First-principles data

Crystal; System; Method; Ionization energy [eV]
Mg2SiSe6S; sheet; vdW-DF; 6.09